With r2SCAN, we obtain for vacancy-mediated chromium diffusion in NiAl (Pm-3m) (replacing aluminum, with an aluminum-site vacancy as its partner) (remark: in the lowest pair an atom of Ni has filled the Al vacancy and left its own site empty) a Bader charge of Cr (in the lowest state) of 0.62 e, a magnetic moment of Cr (in the lowest state) of 3.19 μB, a relaxation volume (in the lowest state) of -5.2 Å³, a shortest Cr-Ni distance (in the lowest state) of 2.52 Å and a shortest Cr-Al distance (in the lowest state) of 2.74 Å.
With r2SCAN, we obtain for Cr migration by the interstitial mechanism in TiSi2 (Cmcm) (axes a < c < b) a Bader charge of Cr (in the lowest state) of -0.47 e, a magnetic moment of Cr (in the lowest state) of 0 μB, a relaxation volume (in the lowest state) of 20.8 Å³, a shortest Cr-Si distance (in the lowest state) of 2.17 Å and a shortest Cr-Ti distance (in the lowest state) of 2.59 Å.
With r2SCAN, we obtain for Cr substituting for Ta at the (112) coherent twin boundary in Ta (Im-3m) (with an in-plane translation away from the ideal structure) a Bader charge of Cr (on the site nearest the fault plane) of -0.02 e, a distance from Cr to its nearest atom (on the site nearest the fault plane) of 2.786 Å, a Bader charge of Cr (far from the fault) of -0.07 e, a distance from Cr to its nearest atom (far from the fault) of 2.828 Å and a relaxation volume (far from the fault) of -4.2 Å³.